| formula | symmetry | case | theory | result |
|---|---|---|---|---|
| CrO | P4₂/mmc, No. 131 | (001)-plane biaxial strain: -1.6% | PBEsol+SOC | maximum spin magnetic moment on a single atom 2.966 Bohr magnetons; largest absolute orbital contribution to an atom's magnetic moment 0.014 Bohr magnetons |
| VSn2Pt2S10 | P-3m1 | - | rev-vdW-DF2 | maximum spin magnetic moment on a single atom 1.179 Bohr magnetons |
| CoC₄N₂H₄Br₂ | Cmmm, No. 65 | - | r2SCAN+rVV10 | maximum spin magnetic moment on a single atom 0.986 Bohr magnetons |
| C₄H₁₂Br₄FeP | F4̄3m, No. 216 | - | DFT-LDA | maximum spin magnetic moment on a single atom 3.568 Bohr magnetons |